According to r2SCAN+rVV10, the reaction Sn-O + NH3 → Sn-NH2 + H-O of one molecule with one Sn-O bond in amorphous phase of ZnSnO$_{3}$ (at one 2.03 Å bond picked as typical, with the attacked Sn bonded to 6 O, and the leaving O to 1 Zn and 2 Sn at angles of 106° and 128° to the bond, with the molecule beside it, before it reacts) (remark: a learned potential made the glass; other bonds change too) has a Sn···O separation of the attacked centre and the leaving atom of 2.08 Å, a distance from the molecule-derived N to the attacked Sn site of 3.25 Å, a distance between the N of the molecule and the transferred H of 1.03 Å and a distance between the leaving O and the transferred H of 2.58 Å.